Within harmonic transition-state theory on rev-vdW-DF2, the reaction Rh(hfac)(CO)2* → Rh(CO)2* + hfac* on Rh(211) precovered with 5.6 Al per nm² (1.78 nm² cell, hfac: hexafluoroacetylacetonate) (remark: this method missed its lab check on clean surfaces' barriers; may be too fast, as any rise to the separated fragments isn't counted; DFT didn't follow the whole path) is found to have a log10 of the reactive sticking coefficient at 300 °C of 0.0.
Within harmonic transition-state theory on optB88-vdW//rev-vdW-DF2, the formation of Ir(CH2CHCH2)(CO)2* and CO* from Ir(CH2CHCH2)(CO)3* on iridium (111) precovered with NH at an areal density of 5.6 × 10¹⁴ cm⁻² (A = 1.61 nm²) (remark: the same calculation in rev-vdW-DF2 missed its lab check on clean surfaces' barriers; the layer has a lower arrangement that the search missed; the layer rearranges into a higher form than its reference, and a lower one may exist; the search may have missed a lower arrangement of the layer; may be too fast, as any rise to the separated fragments isn't counted) is found to have a log10 of the unblocked reaction probability per gas-surface encounter at 300 °C (no blocking by the layer) of 0.0.
Within harmonic transition-state theory on rev-vdW-DF2, the reaction HCHO* → CH2* + O* on Ru(0001) precovered with 0.6 cymene per nm² (1.59 nm² cell, cymene: p-cymene) (remark: this method missed its lab check on clean surfaces' barriers; any barrier to entering the layer is left out) is found to have a log10 of the unblocked reaction probability per gas-surface encounter at 300 °C (no blocking by the layer) of -0.1.
Within harmonic transition-state theory on rev-vdW-DF2, HCHO* → HCO* + H* on Mo(110) precovered with 10.7 O/nm² (A = 1.12 nm²) (remark: this method missed its lab check on clean surfaces' barriers; the layer has a lower arrangement that the search missed; any barrier to entering the layer is left out) is found to have a log10 of the unblocked reaction probability per gas-surface encounter at 300 °C (no blocking by the layer) of 0.0.